Calculated properties

| Formula | System | Method | Remark | VBM depth below vacuum [eV] |
|---|---|---|---|---|
| platinum disulfide (PtS<sub>2</sub>) | nanosheet, +1% biaxial strain in its plane | HSE | - | 7.00 |
| PbTiBr6 | sheet, +3.2% uniaxial strain along a shortest lattice vector | HSE | - | 7.18 |
| MoW<sub>3</sub>Se<sub>8</sub> | nanosheet | HSE06@PBE | - | 5.31 |
| SnMgO<sub>2</sub> | nanosheet | PBE0@PBE | - | 6.03 |
| SnW<sub>3</sub>Se<sub>6</sub>Te<sub>2</sub> | nanosheet | PBE0@PBE | doubtful: the step to a band edge, which was taken from another method's bands, may not hold here | 5.01 |
| GST124 (GeSb<sub>2</sub>Te<sub>4</sub>) | nanosheet | r²SCAN | - | 5.06 |
| AlBr3 | sheet | GGA-PBEsol | - | 7.03 |
| indium sulfide (In<sub>2</sub>S<sub>3</sub>) | nanosheet | PBE+D3 | - | 6.78 |
| Sb2Te3 | sheet, +4% uniaxial strain in its plane, at right angles to a shortest lattice vector, other dimensions held | GGA-PBE | - | 4.72 |
| copper(II) chloride (CuCl<sub>2</sub>) | nanosheet | GGA-PBE | doubtful | 6.60 |
| GeSb<sub>2</sub>Se<sub>2</sub>Te<sub>2</sub> | nanosheet, +2.25% uniaxial strain along a shortest lattice vector, other dimensions held | GGA-PBEsol | doubtful | 5.68 |
| boron antimonide (BSb) | nanosheet | PBEsol+D3(BJ) | - | 4.56 |